Simulation summary

Task: estimate the r2SCAN+rVV10 result for Nd2CuSbSe5 (Pnma, No. 62).
Answer: energy of formation -1.28 eV per atom